Simulation summary

Within LDA, wurtzite cadmium selenide [P6₃mc, hexagonal] is found to have a mh* (harmonic average over directions) of 0.137 m0. Measurements on CdSe (P63mc) find a hole mass of 0.6 m_e (density-of-states). Within PBEsol, CsCl-type ruthenium monosilicide (uniaxially strained by -0.75% along [110]) (remark: without LO-TO splitting) is found to have an ω_max(Γ) of 253 cm-1. Within PBE0@PBE, trigonal B1 Ga1 P2 [P3m1, trigonal] is found to have a computed Eg of 1.68 eV. Within PBEsol, tetragonal Ag1 Al2 La1 [P4/nmm, tetragonal] is found to have an atomic volume of 21.0 Å³ per atom. Mg4H5F3 [Imm2] was studied in GLLB-SC, where its conduction-band effective mass equals 0.62 m0. tetragonal Nb1 W3 [P4/mmm, tetragonal] was studied in PBEsol, where its lowest ω_opt(Γ) (< 0 if imaginary) equals 150.8 cm-1, its basal-plane resistivity due to electron-phonon scattering at 300 K equals 3.849 micro-ohm cm, its phonon-limited resistivity along the c axis at 300 K equals 3.862 micro-ohm cm, its electron-phonon coupling strength λ equals 0.207 and its 300 K electron mean free path equals 25.25 nm. Within PBEsol, LaOs2Si2 [I4/mmm] (on the lattice of LaCo2Si2) is found to have an average nearest-neighbour interatomic distance of 2.486 Å and a mean distance d_avg of the 4 nearest atoms from the Os site of 2.348 Å. cubic Cl3 H1 Li4 [Pm3̄m, cubic] was studied in r²SCAN+rVV10 (remark: doubtful: it includes the strain energy of another functional's geometry), where its ΔEf equals -1.63 eV per atom.